Simulation summary

Within r2SCAN, YTiSi in I4/mmm, no. 139 is found to have a largest atomic magnetic moment of 0.92 μB, a magnetization of 0.34 T, an unsigned degree of spin polarisation at E_F of 33 % and an energy of the lowest non-ferromagnetic order relative to the ferromagnetic state of 80 meV per magnetic atom. CaCuF4 in I4/mcm, no. 140 was studied in r2SCAN, where its modulus of elasticity in shear equals 39 GPa and its Young's modulus E equals 101 GPa. Zn8RhGe6TaO24 in P-1, no. 2 was studied in r2SCANh, where its calculated bandgap equals 2.6 eV. K2NaRuO5 in P31, no. 144 was studied in r2SCAN, where its modulus of elasticity in shear equals 22 GPa and its Young's modulus E equals 56 GPa. H at an interstitial site (H(i)) in YCu2ScTe4 in P3m1, no. 156 was studied in r2SCAN, against HSE06's band edges, where its donor level below the CBM equals 0.84 eV, its E_A − E_V equals 0.16 eV, its deepest defect transition level, from the nearer of the VBM and CBM equals 0.16 eV and its formation energy of H_i⁺ at the VBM equals 1.56 eV. Au2Hf2Ti2N3 in P-3m1, no. 164 (NM calculation) was studied in r2SCAN, where its V/N equals 13 Å³ per atom. Within r2SCAN, CoPdSn2Te2 in P21/c, no. 14 is found to have a bulk modulus K of 89 GPa. Within r2SCANh, MnHfO3 in R3c, no. 161 is found to have a magnetic moment of 0.0 μ_B/atom. a Li2SnTeO6(100) slab in Pnn2, no. 34 was studied in r2SCAN+rVV10, where its ionization energy (IE) calculated with a semilocal XC functional equals 8.13 eV and its electron affinity at the semilocal level equals 5.00 eV. Ni5Cr2O8 in P-1, no. 2 was studied in r2SCAN+U, where its ρ equals 6.06 g/cc. a Rh3Cu2Al4(110) slab in I4/mmm, no. 139 was studied in r2SCAN, where its E_vac − E_F equals 4.9 eV. Within r2SCAN with spin-orbit coupling, ΔSCF scaled to measurement, double perovskite Sr2InTaO6 is found to have an A-band (¹S_0 → ³P_1) absorption energy E_A of trivalent bismuth of 4.25 eV. Within r2SCAN+rVV10, AgHg2BS4 in Pmn21, no. 31 is found to have a bulk modulus K of 71 GPa. Within the study of adsorption in HSE06+D4 (starting from r2SCAN's structures), the (010) surface of NiWO4 in P2/c (slab: large) is found to have an adsorption energy E_ads of CO calculated using HSE06 with the D4 dispersion correction of -0.60 eV. Mg3Co4ZnGe3Sb in P4/nmm, no. 129 was studied in r2SCAN, where its magnetic moment equals 0.0 μ_B/atom. MgSnP2 in I-42d was studied in r2SCAN+rVV10, where its E_f equals -0.4 eV per atom.